DFT results

Ba2Pb(100) surface (C2/m); DFT (r2SCAN) (remark: perhaps lowered by a distortion); surface energy γ 0.5 J/m^2
Pt3P3S3Cl(510) surface (Cc); DFT (r2SCAN); surface energy γ 0.7 J/m^2
HgSn6(010) surface (Cmcm); r2SCAN+rVV10; surface energy γ 0.7 J/m^2
Ba3Ga3N5(101) surface (C2/c); DFT (r2SCAN); surface energy γ 0.8 J/m^2
V2MoSi(212) surface (P42/mmc); DFT (r2SCAN); surface energy γ 2.9 J/m^2
Ca2BiNbO6(011) surface (P21/c); DFT (r2SCAN) (remark: perhaps lowered by a distortion); surface energy γ 0.7 J/m^2
Ta2Fe2SnTe(113) surface (P-4m2), without spin polarization; r2SCAN+rVV10; surface energy γ 2.6 J/m^2
Cu3Se4(01-12) surface (R-3m); r2SCAN+rVV10; surface energy γ 0.4 J/m^2
Th2Zn17(01-11) surface (R-3m); DFT (r2SCAN); surface energy γ 1.3 J/m^2
Rb2TeS2 (Cmc21), (221) surface; r2SCAN+rVV10; surface energy γ 0.3 J/m^2
Re6IrB3(10-12) surface (P63mc); DFT (r2SCAN); surface energy γ 3.1 J/m^2
MgNb2O4(100) surface (Pnnm); r2SCAN+rVV10; surface energy γ 1.7 J/m^2
ScIn3Ti2Se10(131) surface (C2/m); r2SCAN+rVV10; surface energy γ 0.4 J/m^2
TlTaS3(011) surface (Pnma); r2SCAN+rVV10; surface energy γ 0.4 J/m^2
K6LiCu3Si2As6(10-11) surface (R32); r2SCAN+rVV10 (remark: may be polar); surface energy γ 0.6 J/m^2
MgAl3GeN5(051) surface (C2221); DFT (r2SCAN); surface energy γ 2.3 J/m^2
W3N(10-14) surface (R-3c); DFT (r2SCAN); surface energy γ 2.6 J/m^2
HfRhBi (Pnma), (101) surface; r2SCAN+rVV10; surface energy γ 1.0 J/m^2
MoO2F2 (Cmcm), (001) surface; DFT (r2SCAN); surface energy γ 0.1 J/m^2
ScWB4 (Pbam), (110) surface; DFT (r2SCAN); surface energy γ 2.8 J/m^2
PbSc2O2 (I4/mmm), (102) surface; DFT (r2SCAN); surface energy γ 0.9 J/m^2
CdZn3Se4(10-2) surface (P21); r2SCAN+rVV10; surface energy γ 0.5 J/m^2
double perovskite Sr2VMoO6(211) surface; DFT (r2SCAN); surface energy γ 1.4 J/m^2
CsTlZnSiTe4(061) surface (C2/c); DFT (r2SCAN) (remark: perhaps lowered by a distortion); surface energy γ 0.1 J/m^2
HgGa2GeAs4(110) surface (I-4); DFT (r2SCAN); surface energy γ 0.6 J/m^2
CdAlGe3Si3AsS (R3m), (11-23) surface; DFT (r2SCAN) (remark: may be polar); surface energy γ 1.1 J/m^2
FeCo6Cu(110) surface (Fm-3m); DFT (r2SCAN); surface energy γ 2.5 J/m^2
SnTe (P63mc), (21-30) surface; r2SCAN+rVV10; surface energy γ 0.4 J/m^2
CoIr2S4 (Fd-3m), (110) surface; r2SCAN+rVV10 (remark: may be polar); surface energy γ 1.6 J/m^2
Li4Ag2BiSb (P-4m2), (201) surface; r2SCAN+rVV10; surface energy γ 0.7 J/m^2
phosphoric anhydride (P2O5) (C2/c), (10-2) face; DFT (r2SCAN); surface energy γ 0.6 J/m^2
beta-trisilicon tetranitride(11-20) surface, alternative termination; DFT (r2SCAN); surface energy γ 3.5 J/m^2; vs experiment: Si3N4 (phase not stated): mean surface energy = 1.8 J/m² (powder, clean, not oxidised)